Calculated properties

We ran r2SCAN+rVV10 on the etch step (*CH2)SiF3 + HF(g) + H2O(g) → *CH3 + H2O(g) + SiF4(g) (HF breaking the last Si-C back bond, with H2O as the proton's relay) on α-cristobalite SiO2(101) at a single-silanol coverage of 4.9 groups/nm² (1.63 nm² supercell) (remark: not checked against measurements) and found that its co-adsorption energy of both molecules before reaction (negative if bound) is -1.44 eV, its reaction energy (from the separated reactants to the separated products) is -1.07 eV, its reaction energy (from the separated reactants to the adsorbed products, before desorption) is -1.80 eV and its desorption energy of both gaseous products is 0.73 eV.
We ran HSE06-D3(BJ)//r2SCAN+rVV10 with a CCSD(T) cluster correction on the etch step (*Ge)2(*GeI)GeI + H2O(g) + H2O(g) → (*Ge)2(*GeI)Ge(OH) + HI(g) + H2O(g) (H2O replacing I, with a second H2O as the proton's relay) on I-terminated Ge(100)-(2×1), one I per dimer atom (surface unit cell of 1.28 nm²) (remark: not checked against measurements) and found that its co-adsorption energy of both molecules before reaction (negative if bound) is -0.52 eV, its reaction energy (from the separated reactants to the separated products) is 0.85 eV, its reaction energy (from the separated reactants to the adsorbed products, before desorption) is 0.26 eV and its desorption energy of both gaseous products is 0.59 eV.